{"formula": "(100) CsRb4Br5 surface", "sg": "#139", "case": "9.8 Å thick film", "xc": "hybrid DFT (HSE06)", "ionisation energy [eV]": 6.18}
{"formula": "C15 NbCo2", "case": "point defect Mg_Nb, substitution level 1/8", "xc": "AM05", "remark": "doubtful: it includes the strain energy of another functional's geometry", "energy of substitution [eV]": 1.62}
{"formula": "(100) Sc5CO5 surface", "sg": "#12", "case": "4.7 Å thick film", "xc": "HSEsol", "remark": "doubtful: it includes the strain energy of another functional's geometry", "surface energy per unit area [J/m^2]": 2.87}
{"formula": "SnTe2 (tin ditelluride)", "sg": "#164", "case": "(0001)-oriented surface, 22.8 Å thick film", "xc": "PET-OMat-S (machine-learned potential)", "surface energy per unit area [J/m^2]": 0.13}
{"formula": "(11-20) Mg3Y4Bi surface", "sg": "#166", "case": "5.3 Å thick film", "xc": "DFT (r2SCAN)", "E_vac − E_F [eV]": 3.52}
{"formula": "WVS2Te2", "sg": "#187", "case": "point defect Sb_V, substitution level 1/4", "xc": "rev-vdW-DF2", "energy of substitution [eV]": 2.95}
{"formula": "Li2O (lithium oxide)", "sg": "#225", "case": "point defect Fe_Li, substitution level 1/32", "xc": "DFT-PBEsol", "total spin moment m_s of the cell [μ_B]": 3, "largest single-site spin moment (m_max) [μ_B]": 2.362}
{"formula": "Ca5Sn3H", "sg": "#69", "case": "point defect Sr_Ca (4-fold site), substitution level 1/20", "xc": "DFT (r2SCAN)", "density of states N(E) averaged over approximately E_F ± 0.4 eV [states/eV per atom]": 0.449}
{"formula": "MgBi2Te4", "sg": "R-3m", "xc": "rVV10", "effective mass of electrons [m_e]": 0.11}
{"formula": "HfRuGe", "sg": "#9", "xc": "HISS", "density of states N(E) averaged over approximately E_F ± 0.4 eV [states/eV per atom]": 0.226}
{"formula": "(110) YZrZn2 surface", "sg": "#225", "case": "9.6 Å thick film", "xc": "hybrid DFT (HSE06)", "remark": "doubtful: it includes the strain energy of another functional's geometry", "surface energy per unit area [J/m^2]": 1.39}
{"formula": "LiFeAs2O7", "sg": "#5", "case": "point defect Bi_As, substitution level 1/6", "xc": "AM05", "calculated largest eigenvalue gap in the neighborhood of the Fermi level [eV]": 0.223, "calculated E_gap (HOMO-LUMO) [eV]": 0.020}
{"formula": "RbLiTeCl6", "sg": "P312", "xc": "mBEEF", "calculated smallest direct gap [eV]": 3.389}
{"formula": "double perovskite Sr2LuBiO6", "xc": "optB88-vdW", "calculated E_gap [eV]": 2.10}
{"formula": "LiAgGa2S4", "sg": "#82", "xc": "DFT (r2SCAN)", "bulk modulus B [GPa]": 57}
{"formula": "(11-20) TaNiSi surface", "sg": "#166", "case": "5.8 Å thick film", "xc": "DFT (r2SCAN)", "average nearest-neighbor distance ⟨d_NN⟩ [Å]": 2.348, "vertical distance between the film's topmost and bottommost nuclei [Å]": 3.865, "shortest interatomic contact [Å]": 2.271}